r2SCAN+rVV10 predicts that the etch step (*Si)2GeF2 + HF(g) → (*Si)GeF3 + *SiH (HF breaking the Ge-Si back bond; once the site has reacted with 1 F2; Ge in place of the reacting Si atom) on Si(100)-(2×1), with one F on each dimer atom (1.18 nm² cell) has a germanium-fluorine distance in the transition-state geometry, for the bond that forms of 1.91 Å, a silicon-hydrogen distance in the transition-state geometry, for the bond that forms of 1.79 Å, a r(F-H) at the TS, bond broken of 1.17 Å, a r(Ge-Si) at the TS, bond broken of 2.95 Å and a lower bound on the imaginary-mode wavenumber of the transition state of 855 1/cm.

PBE0-D3(BJ) gives gaseous Al(tfac)3 (tfac: trifluoroacetylacetonato) a shortest Al-O bond length (center to ligand) of 1.881 Å, a longest Al–O distance from central atom to ligand of 1.888 Å, an IAO atomic charge at the Al centre of 1.32 e and a q(Al) of the central atom from Bader analysis of 2.60 e.

rev-vdW-DF2 predicts that Zr-site Cr in free-standing 1T-ZrSe2 single layer (remark: a shallow level, mostly set by the cell's size; depends on the cell's size; such values missed their lab check) has an E(0/−) - E_VBM of 0.16 eV, an E_CBM - E(0/−) of 0.30 eV and a CTL (0/-1) w.r.t. vacuum of -5.61 eV.

r2SCAN+rVV10 gives the reaction O-H* + Ru(dmbd)(CO)3 → O-Ru(CO)3(dmbd·H)* (Ru(dmbd)(CO)3 = tricarbonyl(2,3-dimethylbutadiene)ruthenium) at a full inhibitor layer of acetic acid (bound by AcOH + OH* → C2H3O2* + H2O; 3.4 per nm²), less one molecule per cell, on amorphous SiO2 with 4.1×10¹⁴ OH/cm² (1.45 nm² cell) (remark: one patch of a glass that a learned potential made; the slab has a lower form) a partial charge of the reacting O atom at the transition state from Bader analysis of -1.53 e, a partial charge of the reacting H atom at the transition state from Bader analysis of 0.28 e, a partial charge of the reacting Ru atom at the transition state from Bader analysis of 0.96 e and a partial charge of the reacting C atom at the transition state from Bader analysis of -0.23 e.

r2SCAN+rVV10 predicts that the reaction BH3(g) → BH2* + H* (dissociative adsorption) at the two atoms of one dimer (bare Si and bare Si) on adsorbate-free Si-terminated Ge(001) surface with 2×1 periodicity (2.56 nm² cell) (remark: not checked against measurements) has an energy of the product relative to the separated reactants of -2.18 eV.

PBE0-D3(BJ)//ωB97X-D3(BJ) gives the gas-phase dissociative electron attachment e⁻ + Ga(allyl)3 → Ga(allyl)2⁻ + allyl (remark: not checked against measurements) a thermochemical threshold at 0 K of 0.75 eV.

ωB97M-V/C-PCM//B3LYP-D4 predicts that Si–Si bond cleavage in the silicon cluster model SiH3-SiH3 by H2F3⁻ in aqueous solution (3 further explicit waters, etchant at 1 mol/L, an alternative to the lowest path found, associative path) (remark: this method missed its lab check) has a Gibbs free energy barrier at 25 °C (largest rise from the reactants or any preceding minimum) of 108.8 kJ/mol.

r²SCAN gives a defect pair of an oxygen vacancy and zirconium incorporated on the hafnium sublattice in baddeleyite-type HfO2 (on the O site with 4 Hf neighbours at a mean 2.20 Å, net spin 0 μB at charge 0 and 1 μB at charge -1) (remark: from an extrapolated curve; such values missed their lab check) an energy released on relaxing charge state -1 from the equilibrium geometry of charge state 0 to its own of 0.64 eV and a Huang–Rhys factor for lattice relaxation after the charge-state change 0 → -1, evaluated in charge state -1 of 15.

r2SCAN+rVV10 gives Hf(OMe)4 adsorbed on bare θ-TaN(0001), ending in Ta (coverage 1.12 per nm², intact) (remark: this method missed its lab check; partly dissociated, with a bond stretched by over 18%; counts from the monomer, though the vapour can be largely dimers; the surface is metastable, as it has a lower form) an adsorption energy (negative if bound) of -3.97 eV.

HSE06 (partly with r2SCAN force constants) + T-matrix and Boltzmann transport gives tantalum incorporated on the gallium sublattice in alpha-Ga2O3 (R-3c) (charge +2, no free-carrier scattering, averaged over directions) (remark: the same calculation in r2SCAN missed its lab check on dopants that give free carriers; the defect's scattering is probably a little low) a critical defect density nc for a 10% loss of lattice thermal conductivity (LTC) at room temperature of 4.5e+19 cm^-3 and a critical defect density nc for a 50% loss of lattice thermal conductivity (LTC) at room temperature of 8.8e+20 cm^-3.

RPBE + dilute-defect thermodynamics predicts that a vanadium interstitial in VAl3 (I4/mmm) (D022 structure) (remark: not checked against measurements; a host atom left its site as it relaxed; may not be converged with the cell's size) has an effective defect formation energy in the stoichiometric compound at low temperature of 4.88 eV.

r²SCAN gives P63mc 4H-SiC with 2.08% Sb occupancy of the C sublattice (1.0×10²¹ cm⁻³) (periodic array of neutral dopants, site beside 4 Si (hexagonal), at the undoped r2SCAN lattice, site symmetry 3m, no spin-orbit coupling) (remark: the same calculation in HSE06 missed its lab check; another form is close in energy, and other methods may prefer it) a c-axis electron conductivity mass of the pristine host under equivalent rigid-band n-type doping of 0.613 mₑ and an optical effective mass for E ⊥ c (pure host, rigid bands, equal electron count) of 0.374 mₑ.

GGA-PBEsol predicts that polar orthorhombic (Pca21) ZrO2 with Ba on 6.25% of the cation sites and compensating vacancies on 3.12% of the O sites ((001) film at 0% biaxial strain, one quasi-random Zr30Ba2O62 cell, single domain, axis 1 the long one and 3 along the polarization as counted from fluorite) (remark: not checked against measurements) has a piezoelectric constant e33 of -1.67 C m⁻², a piezoelectric constant e31 of -1.50 C m⁻², a piezoelectric constant e32 of -2.24 C m⁻², a piezoelectric constant e15 of -0.35 C m⁻² and a piezoelectric constant e24 of 0.55 C m⁻².

PBEsol ΔSCF on r2SCAN+rVV10 geometries gives a surface Mo atom (bonded to 10 Mo, and to Cl of the adsorbate; level with the adsorbate-free surface's top heavy atom; one of 8 alike) beside reacted WCl5 (split into ClW (on Mo) and 4 × Cl (on Mo)) on bare Mo(110) surface (coverage 0.89 per nm²) (remark: its lab check passed, but had no case like this; other products may be lower) a Mo 3d5/2 binding energy (referenced to the Fermi level, calibrated to one measured line) of 227.63 eV and a ΔBE(Mo 3d5/2) vs. the substrate peak of -0.27 eV.

r²SCAN gives an O vacancy in a stack of orthorhombic Hf0.5Zr0.5O2 between W(001) electrodes (2.0 Å from the electrode's outer plane at interface 1, at a site bonded to 2 Hf + 1 W, 7.5×10¹³ per cm²) (remark: one site in one model; not checked against measurements) a formation energy at the Fermi energy of the electrode, using the O2 molecule as the chemical potential reference of 5.79 eV, a ΔE(O at this site → O interstitial inside the metal electrode), negative if downhill of 5.40 eV and a ΔE(O: this site → nearer interface), negative if favorable of 0.71 eV.

r²SCAN gives a freestanding 1.18 nm thick membrane with (001) surface orientation, made of NbAs (I41md) (8 atomic layers, unlike faces with the top one Nb-terminated, with 8.3 O atoms/nm² adsorbed in an ordered layer on the top face, 300 K, current along the more conductive in-plane <100> axis, by projection on atomic spheres) a proportion of the total ballistic conductance G_bal in atomic plane 6 from the top (a plane of arsenic) of 2.0 %, a proportion of the total ballistic conductance G_bal in atomic plane 7 from the top (a plane of niobium) of 13.7 % and a proportion of the total ballistic conductance G_bal in atomic plane 8 from the top (a plane of arsenic) of 12.1 %.

ωB97X-D3(BJ) predicts that the product complex of the gas-phase silylation ScCp2Cl + SiH4 → Sc(SiH3)Cp2 + HCl (singlet) has a distance between the H and Cl atoms that become bonded in the reaction of 1.32 Å and a hydrogen-chlorine bond order from Mayer analysis for the bond that the reaction forms of 0.82.

HSE06-D3(BJ) on r2SCAN+rVV10 geometries gives a parallel bilayer of InSe in AbbA AbbA stacking (sites lettered from the bottom, anions in capitals) (remark: not checked against measurements; sensitive to the layer spacing, which this method didn't relax) a total energy minus that of the AbbA BccB stacking sequence of 138.06 meV per unit cell.

r2SCAN-D4//ωB97X-D3(BJ) gives gaseous ReI5 (name: rhenium pentaiodide) (remark: not checked against measurements; includes a large, rough spin-orbit shift) a vertical ionization potential of 7.82 eV.

RPBE on r2SCAN+rVV10 geometries predicts that Cs on free-standing graphene with an N_4 divacancy (N substituting rim carbons) (remark: not checked against measurements) has an energy barrier for passing through the monolayer from the landing site of 7.72 eV.

HISS predicts that the N_O defect in a-In-Ga-Zn-O with a cation ratio of In:Ga:Zn = 1:4:1 (at an O site originally bonded to Ga at 1.81 Å, Ga at 1.87 Å, Zn at 1.94 Å, Fermi level at the conduction band minimum, against ½N2 and ½O2) (remark: a learned potential made the glass; not checked against measurements, and a related check on crystals missed; one site in one model) has a defect formation energy, q = +1 of 6.50 eV and a defect formation energy, q = -1 of 3.38 eV.

optB88-vdW//r2SCAN+rVV10 predicts that the reaction O-H* + Mo(PhEt)2 → O-Mo(PhEt)(PhEt·H)* (Mo(PhEt)2 = bis(ethylbenzene)molybdenum) at a full inhibitor layer of acetic acid (bound by AcOH + OH* → C2H3O2* + H2O; 5.4 per nm²) on amorphous Al2O3 with 7.2×10¹⁴ OH/cm² (1.11 nm² cell) (remark: not checked against measurements; an unconfirmed saddle; one patch of a glass that a learned potential made; the reference layer relaxed to a lower form; the slab has a lower form) has a transition-state energy referenced to the reactants at infinite separation of 3.61 eV, an activation barrier relative to the adsorbed state of 4.62 eV and an ETS(inhibited) − ETS(uninhibited), each at its best site of 3.58 eV.

r²SCAN predicts that m-ZrO2 (P21/c) with 12.5 cat.% Si filling consecutive cation layers one by one along the polar phase's a axis (stress-free, Zr28Si4O64 cell) has a mean strain-clamped static permittivity, electronic plus ionic of 19.7, a smallest principal component of the clamped static dielectric tensor of 16.0, a median principal value of the static relative permittivity tensor, constant strain of 20.9 and a largest principal low-frequency dielectric constant, clamped (fixed strain) of 22.2.

rev-vdW-DF2 gives the decomposition TiHCl3* → TiCl3* + H* over Al-terminated γ-TiAl(110) (remark: this method missed its lab check) a reaction barrier measured from the adsorbed reactant of 0.54 eV.

rev-vdW-DF2 gives the reaction Cu(P(CH3)3)(acac)(g) + 3/2 [AlCl3]2(g) + 7/2 H2(g) → CuAl2(s) + Al(acac)Cl2(g) + P(CH3)3(g) + 7 HCl(g) (acac: acetylacetonate) (remark: this method missed its lab check, putting depositions too far uphill) a ΔE_rxn (electronic) of 5.84 eV, a ΔrG at 200 °C, pi = 1 bar for every gas of 3.73 eV, a ΔrG at 300 °C, pi = 1 bar for every gas of 3.30 eV and a ΔrG at 400 °C, pi = 1 bar for every gas of 2.89 eV.

r²SCAN predicts that an In atom (with a share of the trapped electrons; neighbours O at 2.07, 2.09, 2.13 and 2.61 Å; nearest metal In at 2.75 Å; 3.02 Å from the defect) at interstitial H (charge -1; as a hydroxyl; nearest metals In at 2.6 Å, In at 2.7 Å, In at 3.0 Å, Zn at 3.0 Å and In at 3.2 Å) in non-crystalline In–Ga–Zn oxide with [In]:[Ga]:[Zn] = 4:2:3 (remark: such values missed their lab check, which had only other elements; a learned potential made the glass; metals trap two of the electrons, and in HSE06 such forms are almost never as stable as charge +1; the sign means little, as η is near 1) has a ¹¹⁵In quadrupolar coupling constant C_Q of -183 MHz and an electric field gradient asymmetry parameter of 0.97.

transition-state theory on RPBE//r2SCAN+rVV10 gives the etch step NF3(g) → F (on 1 Si) + NF2 (on 1 Si) (NF3 breaking its N-F bond) on bare NiSi(010), in the setting Pnma, whose b is the shortest axis (1.13 nm² cell) (remark: not checked against measurements; the surface is metastable, as it has a lower form) a log10(rate/s⁻¹) per free site, from the gas at 1 Torr and 250 °C of -1.7 and a log10(rate/s⁻¹) per free site, from the gas at 1 Torr and 600 °C of 0.1.

HSE06 predicts that Heusler SnNi2Lu (r2SCAN structure) has a ρλ at constant λ of 13.2 ×10⁻¹⁶ Ω m².

optB88-vdW//rev-vdW-DF2 predicts that Co(0001) with adsorbed CH3N(CH)CHCN(CH3)CH3 (remark: the same calculation in rev-vdW-DF2 missed its lab check) has a formation energy taking CH4(g), NH3(g) and H2(g) as reference states of 6.01 eV.

r²SCAN gives an In atom (with a share of the trapped electrons; neighbours O at 2.17, 2.18, 2.18 and 2.28 Å; nearest metal Zn at 2.86 Å; 1.93 Å from the defect) at an O vacancy (charge 0; the missing O was bonded to 2 In and 2 Zn; nearest metals Zn at 1.6 Å, Zn at 1.8 Å, In at 1.9 Å, In at 2.8 Å and Zn at 2.9 Å) in amorphous In-Zn-O with In:Zn = 1:3 (remark: a learned potential made the glass) an excess s-electron population in the atomic sphere over that of the same atom in the absence of the defect of 0.07.

B3LYP-D4/C-PCM gives the intermediate in the aqueous cleavage of the Si-O bond of Si(SiH3)3-OH (a cluster model of silicon) by HF2⁻ (3 further explicit waters, etchant at 1 mol/L, associative path; at this point: adduct) a Si–O distance to the leaving group of 1.882 Å, a Si–F distance to the incoming group of 1.845 Å and an angle of the new bond relative to the bond to the leaving group of 178 degrees.

RPBE gives the Si adatom on the Ni/Si-terminated (110) surface of Cu3Au-type Ni3Si (ideal cut, lowest-energy termination) (remark: the same calculation in r2SCAN missed its lab check on pure metals' adatoms; a lower path may exist; uses lower magnetic states in which it wasn't relaxed) a migration barrier perpendicular to [001] of 1.37 eV and a sum of formation and migration energies for diffusion across [001], stoichiometric composition at 300 °C of 2.32 eV.